Q: What does r2SCAN+rVV10 give for the band of the Si-O stretch of OH bonded to Si (mixed with the motion of the slab's own bonds; the lower in wavenumber of 2 such; 4 modes per cell) at the reacting site before the step O-H* + Si(nPr)(OMe)3 → O-Si(OMe)3* + C3H8 on a-SiO2 with 4.1 surface OH sites per nm² (lateral cell size 1.5 nm²) (remark: such values missed their lab check in r2SCAN+rVV10; one small patch, and a learned potential made the glass)?
A: The harmonic wave number of the lowest-energy mode in the band is 917 cm^-1, the harmonic wave number of the uppermost mode in the band is 998 cm^-1, the harmonic vibrational frequency for an electric field normal to the surface is 992 cm^-1 and the harmonic frequency for in-plane polarization is 952 cm^-1.